Q: What does r²SCAN give for Ti2NbGa4 [I4/mmm]?
A: The DOS at E$_{F}$ is 0.48 per eV per atom.

Task: estimate the r²SCAN result for BCNb$_{2}$ [Cmcm].
Answer: DOS at E$_{F}$ 0.34 per eV per atom

Q: What does r²SCAN give for LaNi5B2 [Immm]?
A: The DOS at E$_{F}$ is 0.42 per eV per atom.

Task: estimate the r²SCAN result for WMo2 [Cmmm].
Answer: DOS at E$_{F}$ 0.49 per eV per atom

Q: What does r²SCAN give for GaSi$_{3}$Y$_{4}$ [Pmm2]?
A: The DOS at E$_{F}$ is 0.49 per eV per atom.

Q: What does r²SCAN give for Cu$_{9}$Si$_{2}$Sr [I4$_{1}$/amd]?
A: The DOS at E$_{F}$ is 0.39 per eV per atom.

Task: estimate the r²SCAN result for ZrV2Fe9 [R-3m].
Answer: DOS at E$_{F}$ 0.50 per eV per atom

Task: estimate the r²SCAN result for AlNVZr$_{2}$ [P4/mmm].
Answer: DOS at E$_{F}$ 0.74 per eV per atom

Q: What does r²SCAN give for CSc$_{2}$ [R-3m]?
A: The DOS at E$_{F}$ is 0.54 per eV per atom.

Task: estimate the r²SCAN result for β-Ge$_{2}$Mo.
Answer: DOS at E$_{F}$ 0.12 per eV per atom

Task: estimate the r2SCAN+U result for LaO$_{12}$Sr$_{3}$Ti$_{4}$ [Amm2].
Answer: DOS at E$_{F}$ 0.15 per eV per atom

Task: estimate the r²SCAN result for Pd$_{8}$SiV$_{2}$ [Immm].
Answer: DOS at E$_{F}$ 0.65 per eV per atom

Task: estimate the r2SCAN+rVV10 result for Ba$_{2}$ScSe$_{6}$Ta [R-3m].
Answer: DOS at E$_{F}$ 0.018 per eV per atom

Q: What does r2SCAN+rVV10 give for monoclinic Na2CeSnCl8 [P2/m, #10]?
A: The DOS at E$_{F}$ is 0.59 per eV per atom.

Task: estimate the r²SCAN result for TaFe4Ni15 [P4/mmm].
Answer: DOS at E$_{F}$ 0.56 per eV per atom

Q: What does r2SCAN+rVV10 give for Cu$_{2}$GaSnTe$_{4}$ [I-42m]?
A: The DOS at E$_{F}$ is 0.32 per eV per atom.